Simulation summary

[PBEsol on r2SCAN geometries] V2AlC in No. 194, migration of the In interstitial (remark: not checked against measurements): Em in the (001) plane = 0.94 eV, Em (3D), upper bound = 8.51 eV, formation energy of the highest transition state for In migration, referenced to bulk In = 5.26 eV, true interstitial energy above the ground-state configuration on a host lattice site = 0.91 eV, interstitial migration energy Em along a path that never takes a substitutional site = 7.78 eV
[r2SCAN-D4//ωB97X-D3(BJ)] the reactant complex of the gas-phase protolysis RuOF4 + CH3CH(CH3)OH → RuO(CH3CH(CH3)O)F3 + HF, singlet (remark: not checked against measurements): ΔH_298 with respect to the isolated reactants = -67.8 kJ/mol